WC gives a Cd_Ga center in SC16 GaAs (1 of 16 replaced) (remark: doubtful: it includes the strain energy of another functional's geometry) a substitutional energy of 0.58 eV. SCAN+rVV10 predicts that an In_Sn center in Cu₂ZnSnS₄ (P4̄2c, no. 112) (1 of 4 replaced) (remark: doubtful: it includes the strain energy of another functional's geometry) has a substitutional energy of -0.53 eV. PET-OMAD-S (machine-learned potential) gives a Mg_Sn center (next to 4 Ge) in Si₃Ge₂Sn (Cm, no. 8) (1 of 6 replaced) a substitutional energy of 0.67 eV. MACE-MPA-0 (machine-learned potential) gives an Ag_Ni center (10-fold site) in CoNi₃GeSi₃ (Pmm2, no. 25) (1 of 12 replaced) a substitutional energy of 2.23 eV. GGA-PBEsol gives a Lu_Sc center in Sc₂NiAl₈ (P4/mmm, no. 123) (1 of 8 replaced) a substitutional energy of 0.19 eV. r2SCAN meta-GGA predicts that a P_S center (site 1 of 6) in Cd₇HgS₆Te₂ (P3m1, no. 156) (1 of 18 replaced) has a substitutional energy of 2.25 eV. rMS-RPBEl gives a Ga_Pt center in PtPd₃Al₃Si (R3, no. 146) (1 of 4 replaced) (remark: doubtful: it includes the strain energy of another functional's geometry) a substitutional energy of 3.12 eV. r²SCAN+D3(BJ) predicts that a Ge_S center in orthorhombic SiS₂ (1 of 24 replaced) has a substitutional energy of 3.04 eV. optB86b-vdW gives a Ga_Si center in TiPdSi (Pnma, no. 62) (1 of 16 replaced) (remark: doubtful: it includes the strain energy of another functional's geometry) a substitutional energy of 0.77 eV. r2SCAN meta-GGA predicts that a Li_Si center (site 3 of 5) in 15R-SiC (1 of 35 replaced) has a substitutional energy of 5.50 eV. SevenNet-l3i5 (machine-learned potential) predicts that an O_F center (6-fold site) in Rb₂PdF₅ (P4/mmm, no. 123) (1 of 20 replaced) has a substitutional energy of 1.89 eV. GGA-PBEsol predicts that a P_S center (site 1 of 3) in wurtzite-stannite Cu₂CdSnS₄ (1 of 16 replaced) has a substitutional energy of 1.18 eV.